DFT results

fluorinated monoclinic HfO2(-111), with 18.3 F per nm², S atom (bonded to H and C, and to Hf of the surface) of intact adsorbed MeSH, coverage 0.76 per nm² by HSE06 ΔSCF on r2SCAN+rVV10 geometries (remark: not checked against measurements; the surface is metastable, as it has a lower form; a bond of the surface opens) => core-level S 2p3/2 binding-energy shift (relative to S bonded to H and C in gaseous MeSH) 0.62 eV
Ni3Si (trinickel silicide) (space group Pm-3m), chlorine trapped by the silicon vacancy, chlorine with 12 Ni in its first coordination shell by r2SCAN meta-GGA (remark: rough, from a coarse k-mesh) => relaxation volume ΔV_rel 6.4 Å^3
OH-terminated anatase TiO2(001) (4.7 terminal OH nm⁻²), C atom (bonded to 2 N, and to Ti of the surface) of intact adsorbed 1,3-dimethylimidazol-2-ylidene, adsorption density 0.78 nm⁻² by r2SCAN ΔSCF on r2SCAN+rVV10 geometries (remark: the real surface's full reconstruction is left out; at best metastable, as a reacted form is lower) => C 1s core-level binding energy (CLBE, from the surface's pre-adsorption vacuum level, aligned to one measured peak) 291.03 eV
zinc-blende Si0.5Ge0.5, Hg_Si center, an ordered alloy, charge 0, spin 1, about C3v symmetry, nucleus: Si with 4 Ge at 2.39 to 2.41 Å, 2.39 Å from the atom with the most spin, mean of 6 alike by DD-PBE0 on HSE06 geometries (remark: the ground state is unsure; the isotropic part lacks core polarization) => ²⁹Si Fermi contact term -1.47 MHz, ²⁹Si anisotropic HFCC A_aniso (A∥ = A_iso + 2A_aniso) -1.87 MHz